First-principles data

Ca6AlPbO2 (Fm-3m) | GGA-PBEsol | D(E) averaged from about 0.4 eV below to about 0.4 eV above E$_{F}$ 0.522 states/eV per atom | shear modulus (VRH average) 33.61 GPa | E$_{VRH}$ 84.00 GPa | maximum zone-centre vibrational frequency of the computational cell 329.2 cm-1 | mixing energy relative to Ca$_{3}$AlO and Ca$_{3}$PbO in the Pm$\bar{3}$m structure 11.23 meV per atom | ν$_{H}$ 0.250
CuHg$_{3}$ (I4/mmm, no. 139) | GGA-PBEsol | D(E) averaged from about 0.2 eV below to about 0.2 eV above E$_{F}$ 0.346 states/eV per atom
AgBi$_{4}$LaS$_{8}$ (R3m, no. 160) | LC-ωPBE | calculated direct band gap 6.348 eV
Sb$_{2}$TeZn (R3m, no. 160) | r²SCAN+rVV10 (remark: doubtful: the gap is so narrow that the bands may be crossed or inverted) | calculated direct band gap 0.405 eV
ScBiO3 (Cc) | HSE06 hybrid DFT | calculated band-gap energy 3.76 eV
ScPt8 (I4/mmm) | r2SCAN meta-GGA | cell volume per atom 15.5 Å^3/atom
CaIr2O6 (P-31m) | MS-B86bl (remark: doubtful) | cell volume per atom 13.4 Å^3/atom
Al$_{5}$CuPt$_{4}$ (P4/m, no. 83) | PET-MAD-S 1.6 (machine-learned potential) (remark: doubtful: it relaxed to a cell whose proportions differ from the given one's by over 8%) | shear modulus (VRH average) 42.82 GPa | E$_{VRH}$ 117.4 GPa | single-crystal elastic constant C11 219.3 GPa | single-crystal elastic constant C12 98.06 GPa | single-crystal elastic constant C13 134.8 GPa | single-crystal elastic constant C33 193.1 GPa